Task: estimate the DFT (LDA) result for paraelectric lithium metaniobate in #167 (+1.5% equibiaxial strain in (11-20), other strain components zero).
Answer: theoretical band gap 2.2 eV
In the lab, unstrained LiNbO3 (R3c) shows a band gap of 4.19 eV (ultraviolet reflectivity).

Q: What does DFT (PBE) give for CuPt-ordered InSb0.5As0.5?
A: The volume is 33 Å³/atom.